First-principles data

1. cubic CaTaSbO$_6$ in F$\bar{4}$3m: PBEsol volume 13.4 Å³/atom
2. orthorhombic Ba$_2$Sb in Pnma: revPBE+D3(BJ) electronic density of states near the Fermi level (within about 0.4 eV) 0.924 states/eV per atom
3. cubic YNiBi in F$\bar{4}$3m, fixed YPtBi cell: r²SCAN (remark: doubtful: the smearing may have much effect on the result; without LO-TO splitting) ω$_{max}$(Γ) 139 cm⁻¹
4. trigonal Bi$_3$Ta$_3$Te$_4$Se$_2$ in P3m1: MACE-MPA-0 (machine-learned potential) (remark: doubtful: it includes the strain energy of another functional's geometry) ΔE$_f$ -0.03 eV per atom